Calculations on MnAuNiGe (F-43m) with MACE-MPA-0 (machine-learned potential) yield a lowest optical phonon at the zone centre (negative if imaginary) of 92.82 cm⁻¹.
With PBE+D3(BJ), we obtain for Te2As2S (C2/m) (under biaxial strain of -1.2% in the (100) plane) a longest distance from Te to its first shell of neighbours of 2.995 Å and a strain normal to the (100) plane of 0.742 %.
With HSE06@PBE, we obtain for PbZnSe2 (P3m1) a calculated band gap of 1.07 eV.
With rSCAN, we obtain for Pb2FeTaO6 (Pmm2) (+1% biaxial strain in the (010) plane) (remark: not the ground state) a net magnetic moment of 0.50 μB/atom.